formula & case & method & remark & Gibbs free energy barrier at 25 °C (largest rise from the reactants or any preceding minimum) [kJ mol⁻¹] \\
\hline
cleavage of the Ge–Sn bond by HF in water for the GeH$_{3}$-SnH$_{3}$ cluster model of GeSn & 3 further explicit waters, etchant at 1 mol/L, an alternative to the lowest path found, direct path with no adduct & ωB97M-V/SMD//B3LYP-D4 & this method missed its lab check; rough, as a constrained structure stands in for a saddle & 147.8 \\